Calculated properties

yttrium platinum antimonide (F-43m, #216) was studied in r2SCAN, where its relative energy of the PbFCl-type form equals 294 meV per atom.